Calculated properties

Task: estimate the PET-OMAD-S (machine-learned potential) result for SnMgSeTe in R3m.
Answer: elastic stiffness c44 30.72 GPa, VRH Poisson's ratio 0.285, v_L (polycrystal) 3.765 km/s, transverse elastic wave velocity in the polycrystal 2.065 km/s and Θ_D (elastic) 231.4 K

Task: estimate the MACE-MPA-0 (machine-learned potential) result for Ti3W9Al4 in C2 (+1.6% biaxial strain in the (001) plane).
Answer: average volume per atom 16 A^3/atom